First-principles data

monoclinic ordered Hf$_{0.5}$Zr$_{0.5}$O$_2$ (space group P2$_1$), interstitial F (F$_\text{i}$), ordered phase of the alloy
functional: DD-RSH-CAM
remark: a lower state may be missing; the guest may have taken a host atom's site; the carriers may be the host's own; a charge may not be stable; this method missed its lab check
most positive stable charge state: 3 e